Simulation summary

- tetragonal AgAlTe2 (silver aluminum telluride) (I-42d, #122), -0.8% (001) biaxial strain: rev-vdW-DF2 harmonic mean of the directional hole effective masses 0.244 m0, strain energy 0.540 meV per atom, mean in-plane normal stress in the tension-positive convention -0.348 GPa
- monoclinic Sc2InAlN4 (scandium indium aluminum nitride) (Cm, #8), at 10 gigapascals: PBE harmonic mean of the directional hole effective masses 0.533 m0
- beta-BiI (C2/m), +1.2% biaxial strain in the (100) plane: LDA harmonic mean of the directional hole effective masses 0.186 m0, strain energy 1.301 meV per atom, mean in-plane normal stress in the tension-positive convention 0.436 GPa
- phenacite-type Ge3N4: rSCAN (remark: doubtful) harmonic mean of the directional hole effective masses 5.999 m0
- orthorhombic AlB2GaN4 (Amm2, #38): LDA harmonic mean of the directional hole effective masses 0.625 m0
- tetragonal NaMnBi intermetallic (P4/nmm, #129), -0.75% (110) biaxial strain: PBE harmonic mean of the directional hole effective masses 0.281 m0, largest single-site spin moment (m_max) 3.704 μB, strain energy 0.575 meV per atom, mean in-plane normal stress in the tension-positive convention -0.409 GPa; vs experimental value: unstrained NaMnBi (PbFCl type, P4/nmm): ordered moment 4.58 μB (for Mn, extrapolated to 0 K)
- SiGeO4 (P21/c), +0.75% biaxial strain in the (001) plane: PBEsol harmonic mean of the directional hole effective masses 1.266 m0
- hexagonal As2Ga3P (P63mc, #186), -0.8% (10-10) biaxial strain: LAK harmonic mean of the directional hole effective masses 0.226 m0